DFT results

When Nb₂SO₃ in Pm is calculated with HSE06+D3(BJ) (remark: doubtful: the cell and its end members may not have kept one structure), the enthalpy of mixing ΔH_mix from the R3m end members NbO₂ and NbS₂ is 7.013 meV per atom.

When NbSO in Pm is calculated with TM (remark: doubtful: it includes the strain energy of another functional's geometry), the enthalpy of mixing ΔH_mix from the R3m end members NbO₂ and NbS₂ is 1.885 meV per atom.